Computed values

1. LiSr2Co8Al6Si2 (P4/mmm): r²SCAN bulk modulus 54 GPa
2. CsTb7Ni4Cu12Si14Bi2 (P4/mmm, no. 123): r²SCAN bulk modulus 87 GPa
3. B2O3 (P63/m): r²SCAN bulk modulus 31 GPa; vs lab value: B2O3 (amorphous): bulk modulus 13 GPa (adiabatic)
4. La2BeO4 (I4/mmm): r²SCAN bulk modulus 176 GPa
5. Co3Ir2 (C2/m, no. 12): r²SCAN bulk modulus 214 GPa
6. WBTe3 (P-3m1, no. 164): r2SCAN+D4 bulk modulus 37 GPa
7. MgBe2(PO4)2 (R3): r²SCAN bulk modulus 95 GPa
8. Pd15Se2 (P4mm, no. 99): r²SCAN bulk modulus 141 GPa
9. Cs3ErAs2 (Pccm, no. 49): r²SCAN bulk modulus 15 GPa
10. Pt7Ge (Fm-3m, no. 225): r²SCAN bulk modulus 250 GPa
11. Zr4WC5 (C2/m, no. 12): r²SCAN bulk modulus 259 GPa
12. SbSe2 (C2/m, no. 12): r2SCAN+D4 bulk modulus 27 GPa
13. La2Ni2Se (Cmmm): r²SCAN bulk modulus 62 GPa
14. RbV16S4 (Cmmm, no. 65): r²SCAN bulk modulus 83 GPa
15. Mg3Rh6Ga2Bi (I4/mmm, no. 139): r²SCAN bulk modulus 73 GPa
16. Ba3In2O5Cl2 (I4/mmm, no. 139): r2SCAN+rVV10 bulk modulus 80 GPa
17. Ba5Ru2O10 (P6_3/mmc, no. 194): r²SCAN bulk modulus 89 GPa
18. Cu5Au4Si (Cmmm, no. 65): r²SCAN bulk modulus 158 GPa
19. RaMg2Sb2 (P-3m1, no. 164): r²SCAN bulk modulus 38 GPa
20. La5As4Se (Immm, no. 71): r2SCAN+rVV10 bulk modulus 73 GPa
21. CsAg4I5 (P2_13, no. 198): r2SCAN+rVV10 bulk modulus 10 GPa
22. Ti2BC (Cmcm): LDA bulk modulus 242 GPa
23. Co3AuGa2 (Pmma): r²SCAN bulk modulus 153 GPa
24. TiNb3Al8 (P4mm): r²SCAN bulk modulus 135 GPa
25. Ba2GaHfO5F (I4mm, no. 107): r²SCAN bulk modulus 143 GPa
26. Ba5In4Sn4Br2 (R-3m, no. 166): r2SCAN+rVV10 bulk modulus 34 GPa
27. Y5Tl2B8 (R-3m, no. 166): r2SCAN+rVV10 bulk modulus 122 GPa
28. Pd2AuAl (P4/nmm, no. 129): r²SCAN bulk modulus 165 GPa
29. Cu6SnWSe8 (F-43m, no. 216): r2SCAN+rVV10 bulk modulus 56 GPa
30. Ac2TiO5 (Pna2_1, no. 33): r²SCAN bulk modulus 99 GPa
31. Ga2Nb5O10 (Amm2, no. 38): r²SCAN bulk modulus 88 GPa
32. GdTiSiO5 (P-1, no. 2): r2SCAN+U bulk modulus 146 GPa